Ba2La2Ag2SeS5 (space group Cm) was studied in DD-RSH-CAM, where its calculated smallest direct gap equals 2.635 eV.